Simulation summary

Q: What does PBEsol+DMFT give for Ti incorporated on the Cr sublattice (TiCr) in tetragonal CrNi6Sn [P4/mmm] (1-in-4 replacement)?
A: The largest screened d-shell local moment in the paramagnetic phase is 2.726 μB and the max. d-shell μ_inst is 3.202 μB.

Task: estimate the PBEsol+DMFT result for cubic Cu3FeSe4 [P-43m].
Answer: largest screened d-shell local moment in the paramagnetic phase 2.341 μB and max. d-shell μ_inst 2.688 μB

Task: estimate the PBEsol+DMFT result for Bi incorporated on the Mo sublattice (BiMo) (site 2 of 2) in trigonal HfNb3Mo2N6 [P3m1] (1-in-8 replacement).
Answer: largest screened d-shell local moment in the paramagnetic phase 0.159 μB and max. d-shell μ_inst 1.684 μB

Q: What does PBEsol+DMFT give for the (100) surface of Co2Zn2Ga [P4/mbm] (8.8 Å film)?
A: The largest screened d-shell local moment in the paramagnetic phase is 0.882 μB, the max. d-shell μ_inst is 1.501 μB and the quasiparticle mass enhancement factor m*/m_b is 2.334.

Q: What does PBEsol+DMFT give for cubic V6AlSn [Pm-3]?
A: The largest screened d-shell local moment in the paramagnetic phase is 0.443 μB, the max. d-shell μ_inst is 1.949 μB and the quasiparticle mass enhancement factor m*/m_b is 1.427.

Task: estimate the PBEsol+DMFT result for a (110)-oriented surface of cubic ScCoPdAl [F-43m] (film thickness 6.5 Å).
Answer: largest screened d-shell local moment in the paramagnetic phase 0.417 μB, max. d-shell μ_inst 1.472 μB and quasiparticle mass enhancement factor m*/m_b 1.311

Task: estimate the PBEsol+DMFT result for hexagonal Mn4AlSnC2 [P-6m2] (remark: not the ground state).
Answer: largest screened d-shell local moment in the paramagnetic phase 1.346 μB, max. d-shell μ_inst 2.287 μB and quasiparticle mass enhancement factor m*/m_b 2.922

Q: What does PBEsol+DMFT give for Mo substituting for Sn in α-Sn [Fd-3m] (1 in 32)?
A: The largest screened d-shell local moment in the paramagnetic phase is 2.399 μB and the max. d-shell μ_inst is 2.834 μB.